formula & space group & case & method & remark & formation energy [eV] \\
\hline
ordered In₀.₂₅Ga₀.₅Al₀.₂₅P & I4̄ & neutral Al vacancy, 40-site supercell, all Δμ = 0 relative to the elemental phases & PBEsol & doubtful & 4.87 \\
ordered Cd₀.₁₂₅Zn₀.₈₇₅S₀.₇₅Te₀.₂₅ & P3m1 & neutral S vacancy (site 3 of 6), 48-site supercell, all Δμ = 0 relative to the elemental phases & r2SCAN & - & 3.90 \\
Sr₂LuWO₆ & C2/m & neutral Sr vacancy, 30-site supercell, all Δμ = 0 relative to the elemental phases & HSE06 & doubtful: it includes the strain energy of another functional's geometry & 1.26 \\
Mn₅FeGe₃ & P6₃/mcm & neutral Ge vacancy, 36-site supercell, all Δμ = 0 relative to the elemental phases & r2SCAN & - & 0.70 \\